Simulation summary

PtSnS4 (space group C2/m) | r²SCAN+rVV10 | Pt–S nearest-neighbor distance 2.39 Å | Sn–S nearest-neighbor distance 2.55 Å
Ag4InGa2 (space group P1) | r2SCAN meta-GGA | ΔE_f 0.03 eV/atom
C20H31N8O11V3Zn2 (space group P1) | r²SCAN+rVV10 | m_e* 6.10 m_0
FrAgPS3 (space group C2/m) | r²SCAN+rVV10 | number of electrons in occupied 4d states per Ag atom 9.8 | occupied Ag 4d band center relative to the valence band maximum -3.24 eV | number of electrons in occupied 3p states per P atom 2.9 | number of electrons in occupied 3p states per S atom 4.7 | occupied S 3p band center relative to the valence band maximum -2.15 eV